(101) surface of α-cristobalite SiO<sub>2</sub> with 4.9 Q³ silanols/nm², band of the O-C stretch of CH3 bonded to O (the 2nd highest in wavenumber of 3 such; one mode per cell) at the reacting site before the step O-Hf(OMe)3* + H2O → O-Hf(OH)(OMe)2* + MeOH (earlier: Hf(OMe)4 monomer binds at O-H and loses OMe as MeOH), 1.6 nm² per periodic cell by rev-vdW-DF2 (remark: such values missed their lab check in r2SCAN+rVV10) → harmonic wavenumber 1075 cm^-1